Calculated properties

We ran transition-state theory on HSE06-D3(BJ)//r2SCAN+rVV10 on the reaction O-H* + MoCl5 → O-MoCl4* + HCl at a full inhibitor layer of trimethoxy(propyl)silane (bound by Si(nPr)(OMe)3 + H* → SiC5H13O2* + CH4O; 2.3 per nm²), less one molecule per cell, on hydroxylated m-ZrO2(-111), bridging OH coverage 4.5 nm⁻² (1.33 nm² cell, gas at 10 Pa) (remark: not checked against measurements; other bonds change too; with estimated vibrations) and found that its log10(k_rev/s⁻¹) at 400 °C is 10.6 and its lg of the reactive collision probability at the surface at 400 °C is 0.0.
We ran transition-state theory on r2SCAN+rVV10 on the reaction C5H14NSi* → CH2* + C4H12NSi* at a full inhibitor layer of (dimethylamino)trimethylsilane (bound by SiMe3(NMe2) → SiC5H14N* + ½ H2; 2.0 per nm²) on bare Rh(111) (0.99 nm² cell) (remark: this method missed its lab check on layers' densities and losses; r2SCAN+rVV10's magnetism here may be an artefact; the products may lie far above their lowest places; with estimated vibrations) and found that its log10(k_rev/s⁻¹) at 250 °C is 6.5.